Simulation summary

[DFT-PBEsol] Cd₃Mg₃S₄Se₂ (P3m1, No. 156): volume = 25 Å³/atom
[DFT-PBEsol] WPt₂ (Immm, No. 71), (001)-plane biaxial strain: +3%: volume = 16 Å³/atom
[mBEEF] InGa₃As₄ (Amm2, No. 38): volume = 24 Å³/atom
[LAK] Sn₂GeSi₉ (P3m1, No. 156), +2.4% strain applied along the [0001] axis: volume = 23 Å³/atom
[DFT (LDA)] Sr2GaSi (Amm2): volume = 28 Å³/atom
[DFT-HSE06] GaAl₃As₂PSb (Cm, No. 8): volume = 24 Å³/atom
[r2SCAN+D3(BJ)] LuBrI₂ (P2₁/m, No. 11), (010)-plane biaxial strain: -1.5%: volume = 36 Å³/atom
[r2SCAN+D3(BJ)] Hg₃Zn₃Se₄Te₂ (Cm, No. 8), 1 GPa: volume = 27 Å³/atom